First-principles data

When Ni impurity at the hcp Ru (11-24)[1-100] symmetric tilt GB (occupying Ru lattice sites, 3.1 solutes per nm²) is calculated with DFT (r2SCAN), the shortest Ni–Ru interatomic distance is 2.29 Å, the Bader charge of the Ni solute is -0.02 e and the change in grain boundary normal expansion with respect to the clean boundary is -0.08 Å.